First-principles data

Calculations on Al(CH3)ClF adsorbed on Al/Ir-terminated IrAl(110) with rev-vdW-DF2 yield a d(Al–Cl) in the adsorbate of 2.33 Å and a d(Al–F) in the adsorbate of 1.83 Å.